Simulation summary

| formula | symmetry | system | functional | remark | result |
|---|---|---|---|---|---|
| NiPdSi2 | P4mm | - | r²SCAN | - | mean density of states in a window of roughly ±0.4 eV centred on EF 0.278 states/eV per atom; enthalpy of mixing ΔH_mix from the Pmmn end members NiSi and PdSi 50.59 meV atom⁻¹ |
| MnIrSn | F-43m | - | PBEsol | - | mean density of states in a window of roughly ±0.4 eV centred on EF 0.861 states/eV per atom; electron spin polarization in an energy window around EF -31.95 %; arithmetic mean of the Voigt and Reuss shear moduli 30.32 GPa; E_Hill 84.64 GPa; second-order elastic constant C11 177.5 GPa; second-order elastic constant C12 114.2 GPa |
| Hf3Pt2Ag3 | P-62m | - | r²SCAN+rVV10 | - | mean density of states in a window of roughly ±0.4 eV centred on EF 0.490 states/eV per atom |
| V (vanadium) | Im-3m | substitutional Ti impurity (Ti_V), dopant: Ti, 12.5% | r²SCAN+D3(BJ) | - | mean density of states in a window of roughly ±0.4 eV centred on EF 1.635 states/eV per atom |
| MgY2Pd3Al4 | P-4m2 | neutral Y vacancy, 40-atom cell | PBEsol | - | mean density of states in a window of roughly ±0.4 eV centred on EF 0.572 states/eV per atom |
| TiZnIn2 | P4/mmm | Au substitutional on Zn (Au_Zn), 1 out of 8 | LDA | - | mean density of states in a window of roughly ±0.4 eV centred on EF 0.422 states/eV per atom |
| BaPtGaSn2 | I4mm | K substitutional on Ba (K_Ba), 1 out of 5 | PBEsol | - | mean density of states in a window of roughly ±0.4 eV centred on EF 0.398 states/eV per atom |
| LaYIn6 | P-6m2 | - | HSE06 | - | mean density of states in a window of roughly ±0.4 eV centred on EF 0.308 states/eV per atom |
| Pd8InAl2 | P-1 | neutral Pd monovacancy (V_Pd) (next to 1 Al, 2 In and 9 Pd), 33-atom simulation cell | HISS | - | mean density of states in a window of roughly ±0.4 eV centred on EF 0.269 states/eV per atom |
| Ti5Ru6Al | Immm | neutral Ru monovacancy (V_Ru) (next to 1 Al and 7 Ti), 24-atom simulation cell | r²SCAN | - | mean density of states in a window of roughly ±0.4 eV centred on EF 0.456 states/eV per atom |
| ScInMnSe3 | Cmcm | Pb substitutional on In (Pb_In), 1 out of 6 | HSE06 | not the ground state | mean density of states in a window of roughly ±0.4 eV centred on EF 0.124 states/eV per atom; electron spin polarization in an energy window around EF -96.62 %; total spin moment ms of the cell 29 Bohr magnetons; highest spin moment of any atom 4.302 Bohr magnetons |
| Ta3CrAl2C2 | P3m1 | - | SCAN | - | mean density of states in a window of roughly ±0.4 eV centred on EF 0.409 states/eV per atom |
| cubic antiperovskite Fe3ZnC | - | - | PBEsol | - | mean density of states in a window of roughly ±0.4 eV centred on EF 0.841 states/eV per atom; electron spin polarization in an energy window around EF -46.62 %; highest spin moment of any atom 1.358 Bohr magnetons |
| Ti4CoNi | Cmmm | - | r²SCAN | doubtful: a missing or small moment may come from starting with too little spin, or none | mean density of states in a window of roughly ±0.4 eV centred on EF 0.867 states/eV per atom; enthalpy of mixing ΔH_mix from the I4/mmm end members Ti2Co and Ti2Ni 32.45 meV atom⁻¹ |
| Sc4NiCu2Ga | R-3m | - | LDA | - | mean density of states in a window of roughly ±0.4 eV centred on EF 0.759 states/eV per atom |
| Ba8IrO2 | P-1 | neutral Ba vacancy (9-fold site), 33-atom cell | r²SCAN+D3(BJ)-ATM | doubtful: the average over energy may be far from the value at the Fermi level itself, and can even change the other way | mean density of states in a window of roughly ±0.4 eV centred on EF 0.826 states/eV per atom |